Calculated properties

Calculations on Cd replacing Al (Cd_{Al}) (next to 1 Al and 3 S) in a sheet of Al2SeS (7.14% Cd) with r2SCAN+D3(BJ) (remark: doubtful) yield a CBM depth below vacuum of 5.59 eV.

Calculations on a 2D sheet of hexagonal GaS (gallium sulfide) (P-6m2) (1 layer) with HSE06@PBE yield a CBM depth below vacuum of 3.51 eV.